Computed values

crystal & case & method & remark & isotropic ⁶⁹Ga hyperfine coupling a [MHz] & axial ⁶⁹Ga hyperfine coupling b (A∥ = a + 2b) [MHz] \\
\hline
alpha-GaN & Ga vacancy, charge -1, spin 1, about Cs symmetry, nucleus: Ga with 4 N at 1.92 to 1.95 Å, 1.93 Å from the atom with the most spin, mean of 2 alike & hybrid DFT (HSE06) & the isotropic part lacks core polarization & -48.8 & 1.68 \\